DFT results

Task: estimate the ωB97M-V without VV10//ωB97X-D3(BJ) result for gaseous RhFCl (name: chlorofluororhodium) (remark: not checked against measurements).
Answer: mean electronic polarisability at zero frequency 7.00 Å^3

Task: estimate the ωB97M-V without VV10//ωB97X-D3(BJ) result for gaseous Se(SiMe3)2 (name: bis(trimethylsilyl)selenium) (remark: not checked against measurements).
Answer: mean electronic polarisability at zero frequency 23.3 Å^3

Task: estimate the ωB97M-V without VV10//ωB97X-D3(BJ) result for gaseous GeMe3(NCO) (name: (isocyanato)trimethylgermane) (remark: not checked against measurements).
Answer: mean electronic polarisability at zero frequency 13.2 Å^3

Task: estimate the ωB97M-V without VV10//ωB97X-D3(BJ) result for gaseous PdOF (name: fluorooxopalladium) (remark: not checked against measurements).
Answer: mean electronic polarisability at zero frequency 5.31 Å^3

Q: What does ωB97M-V without VV10//ωB97X-D3(BJ) give for gaseous BH(OH) (name: hydrido(hydroxo)boron) (remark: not checked against measurements)?
A: The mean electronic polarisability at zero frequency is 3.74 Å^3.

Q: What does ωB97M-V without VV10//ωB97X-D3(BJ) give for gaseous ICN (name: cyanogen iodide) (remark: not checked against measurements)?
A: The mean electronic polarisability at zero frequency is 7.16 Å^3.

Q: What does ωB97M-V without VV10//ωB97X-D3(BJ) give for gaseous PCl2 (name: phosphorus dichloride) (remark: not checked against measurements)?
A: The mean electronic polarisability at zero frequency is 8.19 Å^3.

Q: What does ωB97M-V without VV10//ωB97X-D3(BJ) give for gaseous MoH2F4 (name: tetrafluorodihydridomolybdenum) (remark: not checked against measurements)?
A: The mean electronic polarisability at zero frequency is 6.88 Å^3.